Calculated properties

Formula, Case, Functional, Remark, Result
amorphous phase of In-Ga-Zn-O with 1:1:2 cation stoichiometry, "O atom (bonded to 4 Zn at 1.95 to 2.07 Å), pristine structure from quench run 6", LAK on r2SCAN geometries, such values missed their lab check; a learned potential made the glass, C_Q (e²qQ/h) of ¹⁷O -2.51 MHz
am-InGaZnO₄, "O atom (bonded to 1 Ga and 2 Zn; 2.77 Å from the defect) at an O vacancy (charge 0; the missing O was bonded to 1 In and 3 Zn; nearest metals Zn at 1.7 Å, Zn at 1.9 Å, In at 2.0 Å, Zn at 2.5 Å and Ga at 3.5 Å)", r²SCAN, such values missed their lab check; a learned potential made the glass; it may ionize in a larger cell, C_Q (e²qQ/h) of ¹⁷O 4.77 MHz; electric-field-gradient (EFG) asymmetry η 0.81
amorphous In-Ga-Zn oxide (In:Ga:Zn = 2:2:1), "O atom (bonded to 2 In and 1 Ga; 3.88 Å from the defect) at interstitial H (charge -1; as a hydroxyl; nearest metals Ga at 2.5 Å, In at 2.7 Å, Ga at 3.2 Å, In at 3.2 Å and Ga at 3.5 Å)", r²SCAN, "such values missed their lab check; a learned potential made the glass; it may ionize in a larger cell; metals trap two of the electrons, and in HSE06 such forms are almost never as stable as charge +1; includes a lasting rearrangement of the glass; the sign means little, as η is near 1", C_Q (e²qQ/h) of ¹⁷O -5.19 MHz; electric-field-gradient (EFG) asymmetry η 0.91
amorphous phase of In-Ga-Zn-O with 1:4:1 cation stoichiometry, "O atom (bonded to 1 In and 2 Ga; 2.86 Å from the defect) at interstitial H (charge -1; as H on metal; nearest metals Zn at 1.6 Å, Ga at 1.8 Å, Ga at 2.7 Å, Ga at 3.4 Å and Ga at 3.4 Å)", HSE06 on r2SCAN geometries, such values missed their lab check; a learned potential made the glass; usually not the lowest form at this charge, C_Q (e²qQ/h) of ¹⁷O 5.92 MHz
amorphous phase of In-Ga-Zn-O with 5:1:6 cation stoichiometry, "O atom (bonded to 4 In; 2.74 Å from the defect) at interstitial H (charge -1; as H on metal; nearest metals Zn at 1.7 Å, In at 2.0 Å, In at 2.8 Å, In at 3.0 Å and Zn at 3.1 Å)", r²SCAN, such values missed their lab check; a learned potential made the glass; usually not the lowest form at this charge, C_Q (e²qQ/h) of ¹⁷O 1.74 MHz; electric-field-gradient (EFG) asymmetry η 0.57
amorphous In-Ga-Zn oxide (In:Ga:Zn = 1:1:4), "O atom (bonded to 1 In and 3 Zn at 1.97 to 2.12 Å), defect-free, quenched sample 3", LAK on r2SCAN geometries, such values missed their lab check; a learned potential made the glass, C_Q (e²qQ/h) of ¹⁷O 1.99 MHz
amorphous InZnO_x (In/Zn = 1/1), "O atom (bonded to 1 In and 3 Zn at 1.92 to 2.35 Å), pristine structure from quench run 2", r²SCAN, such values missed their lab check; a learned potential made the glass, C_Q (e²qQ/h) of ¹⁷O 3.82 MHz; electric-field-gradient (EFG) asymmetry η 0.44
amorphous phase of In-Ga-Zn-O with 2:1:1 cation stoichiometry, "O atom (neighbours Ga at 1.91 Å (which has 5 O), In at 2.08 Å (4 O), In at 2.25 Å (6 O), In at 2.43 Å (5 O); 3.39 Å from the defect) at an O vacancy holding one H (charge +1; as H on metal; the missing O was bonded to 3 In and 1 Zn; nearest metals In at 1.9 Å, In at 2.2 Å, In at 2.3 Å, Ga at 3.5 Å and Zn at 3.5 Å)", r²SCAN, such values missed their lab check; a learned potential made the glass; includes a lasting rearrangement of the glass, C_Q (e²qQ/h) of ¹⁷O -2.62 MHz; electric-field-gradient (EFG) asymmetry η 0.39